Calculated properties

At the r²SCAN+rVV10 level, the (001) face of orthorhombic MnLaSi2 in No. 63 (8.0-Å-thick slab) (remark: doubtful: it includes the strain energy of another functional's geometry) shows a surface energy σ of 1.50 J m-2.
According to DFT (PBEsol), the (110) face of coloradoite (HgTe) (6.9-Å-thick slab) has a surface energy σ of 0.21 J m-2.